Calculated properties

* InAl7N8 in Cm, interstitial Pd, an ordered alloy: DFT (r2SCAN) Bader charge of the Pd atom (defect charge +4) 0.71 e, Bader charge of the Pd atom (defect charge +3) 0.51 e, Bader charge of the Pd atom (defect charge +2) 0.25 e, Bader charge of the Pd atom (defect charge +1) -0.10 e, Bader charge of the Pd atom (defect charge 0) -0.57 e